{"compound": "CuAu-I ordered GaInAs₂", "system": "Ga vacancy (V(Ga)), an ordered alloy, in its lowest form at each charge", "method": "DD-r²SCAN", "remark": "not checked against measurements", "defect relaxation volume in charge state -3 at E_F = E_VBM [Å^3]": -12.3, "charge-state -3 relaxation volume, Fermi level pinned to the conduction band edge [Å^3]": -60.2, "formation energy shift per percent of tensile biaxial (001) strain, q = -3, at E_F = E_V [meV/%]": 124, "sensitivity of the formation energy to tensile strain along [100] of the tetragonal unit cell with transverse directions stress-free, charge state -3, E_F = VBM [meV/%]": 61}
{"compound": "amorphous Si3N4 with 4.3 NH2 and 4.3 NH per nm²", "system": "reaction Mo(MeCp)(CO)2(NO) → Mo(MeCp)(CO)(NO)* + CO (Mo(MeCp)(CO)2(NO) = dicarbonyl(methylcyclopentadienyl)(nitrosyl)molybdenum), 1.16 nm² cell, gas at 10 Pa", "method": "transition-state theory on ωB97M-V//r²SCAN+rVV10", "remark": "not checked against measurements; its edge-sharing tetrahedra may be unusually reactive; one patch of a glass that a learned potential made; the slab has a lower form", "Arrhenius activation energy for product desorption into the gas phase at 250 °C [eV]": 0.11, "log10 k_des (k_des in s⁻¹) for the gaseous product at 250 °C": 12.7}
{"compound": "Σ55 (756)[11-2] symmetric tilt grain boundary in bcc Ta", "method": "r²SCAN", "r_max of interstitial sites (site centre to nearest nucleus) [Å]": 2.24}
{"compound": "polar Pca2₁ ZrO₂ with cation-site fractions of 6.25% Sr and 6.25% Mo", "system": "stress-free, one quasi-random Zr28Sr2Mo2O64 cell", "method": "r²SCAN", "remark": "not checked against measurements; the polar phase is strongly distorted", "unit-cell edge length a [Å]": 5.338, "b lattice parameter [Å]": 5.111, "lattice parameter c [Å]": 5.137}